Computed values

When C12H10Cl2ZnN2O4 [P-1, triclinic] (on the lattice of C12H10Cl2HgN2O4) is calculated with HSE06+D3(BJ), the calculated direct band gap is 4.084 eV and the direction-averaged hole mass m_h (harmonic mean) is 3.325 mₑ. When CuBeSe2 [I-42d, tetragonal] (-1% uniaxial strain along [110]) is calculated with DFT (r2SCAN), the mean ε_trans is 0.361 %. When CuAgCdGeSe2Te2 [P1] (+1% uniaxial strain along [010]) is calculated with hybrid DFT (HSE06), the calculated direct band gap is 0.660 eV. We ran MACE-MPA-0 (machine-learned potential) on Mo5Fe3 [Cmmm, orthorhombic] (remark: without LO-TO splitting) and found that its highest-frequency Γ mode without LO–TO splitting is 207 cm⁻¹.